When Ge4ScBi3Te10 (Pm) is calculated with DFT (r2SCAN), the density is 6.320 g/cm³, the mean distance to the nearest neighbour is 2.838 Å, the lattice constant a is 9.684 Å, the lattice constant b is 6.026 Å, the lattice constant c is 10.09 Å and the β of the conventional cell is 92.38 °. When SrPbTi2O6 (Pmm2) is calculated with DFT (PBE), the density is 5.816 g/cm³, the mean distance to the nearest neighbour is 1.996 Å, the lattice constant a is 3.821 Å, the lattice constant b is 7.681 Å, the lattice constant c is 4.734 Å and the mean distance from the Ti site to its 6 nearest neighbours is 2.112 Å. We ran DFT (PBEsol) on K2TaNbO6 (Fm-3m) and found that its density is 5.896 g/cm³, its mean distance to the nearest neighbour is 2.154 Å, its lattice constant a is 7.962 Å and its shortest distance from Nb to another atom is 1.992 Å. We ran DFT (PBE) on Pt3Al3BC (Amm2) and found that its density is 9.507 g/cm³, its mean distance to the nearest neighbour is 2.214 Å, its lattice constant a is 3.099 Å, its lattice constant b is 7.059 Å, its lattice constant c is 11.00 Å and its mean distance from the Al site to its first shell of neighbours is 2.802 Å. We ran DFT (PBEsol) on B4PSb3 (Cm) and found that its density is 5.638 g/cm³, its mean distance to the nearest neighbour is 2.110 Å, its lattice constant a is 13.27 Å, its lattice constant b is 3.559 Å, its lattice constant c is 6.173 Å and its β of the conventional cell is 117.4 °. We ran DFT (r2SCAN) on Nb2BAs (P6_3/mmc) and found that its density is 7.570 g/cm³, its mean distance to the nearest neighbour is 2.386 Å, its lattice constant a is 3.384 Å, its lattice constant c is 12.01 Å and its mean distance from the B site to its 6 nearest neighbours is 2.296 Å. When Hf2TiNbSi4 (Pmmm) is calculated with DFT (PBE), the density is 7.686 g/cm³, the mean distance to the nearest neighbour is 2.664 Å, the lattice constant a is 3.735 Å, the lattice constant b is 4.626 Å, the lattice constant c is 7.629 Å and the mean distance from the Nb site to its 10 nearest neighbours is 2.864 Å. When Si-I is calculated with DFT (PBEsol), the density is 2.325 g/cm³, the mean distance to the nearest neighbour is 2.353 Å, the lattice constant a is 5.434 Å and the shortest distance from Si to another atom is 2.353 Å. Measurements on Si (Fd-3m) find a density of 2.3 g/cm³ (bulk) and a = 5.43 Å (298 K). When Cd4AlVO8 (P2/m) is calculated with DFT (PBE), the density is 6.492 g/cm³, the mean distance to the nearest neighbour is 2.016 Å, the lattice constant a is 5.513 Å, the lattice constant b is 3.032 Å, the lattice constant c is 10.03 Å and the β of the conventional cell is 91.04 °. We ran DFT (PBEsol) on LuPtGa2 (P4/mmm) (remark: doubtful) and found that its density is 12.19 g/cm³. We ran DFT (PBEsol) on MnVSb2 (P-3m1) and found that its density is 7.536 g/cm³, its mean distance to the nearest neighbour is 2.673 Å, its lattice constant a is 3.916 Å, its lattice constant c is 5.796 Å and its mean distance from the Sb site to its 6 nearest neighbours is 2.686 Å. When CaTiO3 (R-3) is calculated with DFT (PBE), the density is 3.631 g/cm³, the mean distance to the nearest neighbour is 1.972 Å, the lattice constant a is 5.331 Å, the lattice constant c is 15.16 Å and the mean distance from the Ca site to its 6 nearest neighbours is 2.370 Å. Experiment gives CaTiO3 (Pnma) a density of 4 g/cm³. We ran DFT (PBE) on In2AlAsSb2 (C2/m) and found that its density is 5.883 g/cm³, its mean distance to the nearest neighbour is 2.763 Å, its lattice constant a is 6.220 Å, its lattice constant b is 5.891 Å, its lattice constant c is 17.73 Å and its β of the conventional cell is 91.70 °. We ran DFT (PBE) on InGaSc2N4 (R3m) and found that its density is 4.799 g/cm³, its mean distance to the nearest neighbour is 2.065 Å, its lattice constant a is 3.436 Å, its lattice constant c is 33.55 Å and its mean distance from the Sc site to its 4 nearest neighbours is 2.107 Å. When Bi5SbSe6 (P3m1) is calculated with PBE+D3(BJ), the density is 7.913 g/cm³, the mean distance to the nearest neighbour is 2.918 Å, the lattice constant a is 4.190 Å, the lattice constant c is 22.64 Å and the mean distance from the Se site to its first shell of neighbours is 2.958 Å. When SbGa2PAs2 (Imm2) is calculated with DFT (PBE), the density is 4.638 g/cm³, the mean distance to the nearest neighbour is 2.494 Å, the lattice constant a is 4.096 Å, the lattice constant b is 12.76 Å, the lattice constant c is 6.058 Å and the mean distance from the Sb site to its 4 nearest neighbours is 2.806 Å. When Hf3CN2 (Immm) is calculated with DFT (PBE), the density is 13.31 g/cm³, the mean distance to the nearest neighbour is 2.276 Å, the lattice constant a is 3.237 Å, the lattice constant b is 4.564 Å, the lattice constant c is 9.718 Å and the mean distance from the Hf site to its 6 nearest neighbours is 2.287 Å. We ran DFT (PBE) on NaP2BiSe6 (P2_1) and found that its density is 4.753 g/cm³, its mean distance to the nearest neighbour is 2.360 Å, its lattice constant a is 7.044 Å, its lattice constant b is 7.599 Å, its lattice constant c is 10.03 Å and its β of the conventional cell is 92.58 °. When phi-AgIn2 (+0.8% (001) biaxial strain) is calculated with DFT (r2SCAN), the density is 8.254 g/cm³ and the mean distance to the nearest neighbour is 2.932 Å. When Pb2OF2 (Cmmm) is calculated with DFT (r2SCAN), the density is 8.741 g/cm³, the mean distance to the nearest neighbour is 2.476 Å, the lattice constant a is 4.057 Å, the lattice constant b is 13.59 Å, the lattice constant c is 3.229 Å and the mean distance from the Pb site to its 6 nearest neighbours is 2.548 Å. Experimentally, Pb2OF2 (P42/nmc) has a density of 8.16 g/cm³ (single crystal, measured density). When SrAl2HfO6 (Imm2) is calculated with DFT (PBE), the density is 6.519 g/cm³, the mean distance to the nearest neighbour is 1.971 Å, the lattice constant a is 5.377 Å, the lattice constant b is 7.509 Å, the lattice constant c is 5.250 Å and the mean distance from the Sr site to its 12 nearest neighbours is 2.697 Å. When V2PtNiSi4 (Pm) is calculated with DFT-LDA, the density is 7.147 g/cm³, the mean distance to the nearest neighbour is 2.335 Å, the lattice constant a is 5.614 Å, the lattice constant b is 3.317 Å, the lattice constant c is 5.839 Å and the β of the conventional cell is 90.36 °. We ran DFT (PBE) on La2CoZrO6 (Fm-3m) (remark: not the ground state) and found that its density is 6.578 g/cm³. When WMoCo6 (P4/mmm) is calculated with DFT (PBE), the density is 11.32 g/cm³, the mean distance to the nearest neighbour is 2.540 Å, the lattice constant a is 3.595 Å, the lattice constant c is 7.190 Å and the mean distance from the W site to its 12 nearest neighbours is 2.544 Å. We ran DFT (PBEsol) on AlB2-type ZrB2 (P6/mmm) and found that its density is 6.191 g/cm³, its mean distance to the nearest neighbour is 2.058 Å, its lattice constant a is 3.156 Å, its lattice constant c is 3.510 Å and its mean distance from the Zr site to its 12 nearest neighbours is 2.530 Å. Experiment gives ZrB2 (P6/mmm) a density of 6.08 g/cm³ and a = 3.2, c = 3.5 Å (hexagonal). When CaTaNb2O6 (Amm2) is calculated with DFT-LDA, the density is 6.896 g/cm³, the mean distance to the nearest neighbour is 2.009 Å, the lattice constant a is 2.874 Å, the lattice constant b is 11.58 Å, the lattice constant c is 7.277 Å and the mean distance from the Ca site to its 12 nearest neighbours is 2.709 Å. We ran DFT (PBEsol) on CuZnO2 (R3m) and found that its density is 5.814 g/cm³, its mean distance to the nearest neighbour is 1.939 Å, its lattice constant a is 3.188 Å, its lattice constant c is 15.67 Å and its mean distance from the Cu site to its 4 nearest neighbours is 1.951 Å. We ran DFT (PBEsol) on Co6Ge2Si (P-6) and found that its density is 8.784 g/cm³, its mean distance to the nearest neighbour is 2.351 Å, its lattice constant a is 6.591 Å, its lattice constant c is 2.647 Å and its mean distance from the Co site to its first shell of neighbours is 2.508 Å. We ran DFT (PBEsol) on LuDyFe4 (F-43m) (-1.2% biaxial strain in the (001) plane) and found that its density is 10.83 g/cm³, its mean distance to the nearest neighbour is 2.598 Å, its shortest distance from Dy to its first shell of neighbours is 2.886 Å, its longest distance from Dy to its first shell of neighbours is 3.034 Å and its strain normal to the (001) plane is 1.376 %. We ran DFT (PBE) on Li2TaNbS6 (Pmc21) and found that its density is 3.804 g/cm³, its mean distance to the nearest neighbour is 2.413 Å, its lattice constant a is 3.467 Å, its lattice constant b is 15.40 Å, its lattice constant c is 7.851 Å and its mean distance from the Li site to its 4 nearest neighbours is 2.615 Å. When TaSi3C2Ge2 (P3m1) is calculated with rev-vdW-DF2, the density is 6.034 g/cm³, the mean distance to the nearest neighbour is 2.068 Å, the lattice constant a is 3.135 Å, the lattice constant c is 14.05 Å and the mean distance from the Ta site to its first shell of neighbours is 2.314 Å. We ran DFT (PBE) on NbSiC2 (R3m) and found that its density is 4.858 g/cm³, its mean distance to the nearest neighbour is 1.966 Å, its lattice constant a is 3.206 Å, its lattice constant c is 16.70 Å and its mean distance from the Nb site to its 4 nearest neighbours is 2.088 Å.